- O_i near the a-HfO2/a-InGaZn4O7 interface, 0.1 Å into the amorphous HfO2 from interface 2, bonded to 1 O at charge +2, bonded to 2 Hf + 1 In at charge -2: DFT-HSE06 (remark: one site in one model; a metastable level; the glass itself may hold the carrier; the defect moves or rebonds away from this site; not converged with the cell's size; its depth differs with its charge; this method missed its lab check) thermodynamic charge-state transition energy (-1/-2) measured from the valence band top of amorphous InGaZn4O7 0.90 eV, (-1/-2) charge transition level below the CBM of amorphous InGaZn4O7 1.57 eV, thermodynamic charge-state transition energy (-1/-2) measured from the valence band top of amorphous HfO2 0.91 eV, (-1/-2) charge transition level below the CBM of amorphous HfO2 4.64 eV
- C on O's site with added H near the interface of amorphous Al2O3 on amorphous InGaZn4O7, 6.6 Å into the amorphous InGaZn4O7 from interface 1: DFT-r2SCAN (remark: one site in one model; one charge is only metastable; the glass itself may hold the carrier; the passivant doesn't stay bonded at the defect; includes a wider rearrangement of the stack; an unsure charge correction; its depth differs with its charge; the same calculation in HSE06 missed its lab check) thermodynamic charge-state transition energy (+5/+3) measured from the valence band top of amorphous InGaZn4O7 1.43 eV